First-principles data

When ordered Mg0.25Cd0.75PtIn (#215) is calculated with r2SCAN+rVV10+SOC, the calculated E_gap is 0.0 eV.